Simulation summary

orthorhombic Y2Co3NiSi4 in C222 / DFT-PBEsol / mass per unit volume: 6.109 g cm⁻³ / average nearest-neighbour interatomic distance: 2.396 Å / a-axis length: 5.439 Å / unit-cell edge length b: 9.660 Å / lattice constant c: 5.439 Å / average distance from the Y site to its 16 nearest neighbors: 3.036 Å
NiSiP2 in P-4m2, +1% biaxial strain in the (001) plane, other dimensions held / GAM / density of electronic states g(E) within roughly 0.2 eV on either side of the Fermi level: 0.442 states/eV per atom / ⟨vF⟩: 4.548 10⁵ m/s / elastic strain energy: 2.148 meV/atom / mean biaxial stress (tension positive): 2.136 GPa
orthorhombic Pt3Au3NiSn in Amm2 / DFT-r2SCAN / volume per atom: 16.3 Å^3/atom
SbBSe in R-3m, +4.5% biaxial strain in the (0001) plane / r²SCAN+rVV10 / density of electronic states g(E) within roughly 0.2 eV on either side of the Fermi level: 0.150 states/eV per atom / elastic strain energy: 38.58 meV/atom / mean biaxial stress (tension positive): 6.604 GPa
Zr4C2PSe in P-6m2 / RPA@PBEsol (remark: doubtful: it includes the strain energy of another functional's geometry) / E_f: -1.31 eV/atom
Sc9Al3O2 in P-3m1, -1.2% uniaxial strain along [11-20] / DFT-r2SCAN (remark: doubtful: the average over energy may be far from the value at the Fermi level itself, and can even change the other way) / density of electronic states g(E) within roughly 0.4 eV on either side of the Fermi level: 0.845 states/eV per atom
hexagonal Sc3FeGa3Ge2 in P-62m, under biaxial strain of +2% in the (10-10) plane / DFT-PBEsol / volume per atom: 17.0 Å^3/atom
monoclinic C16H10HgN4S4 in C2, under biaxial strain of -1.6% in the (001) plane / rVV10 / theoretical band gap Eg: 2.05 eV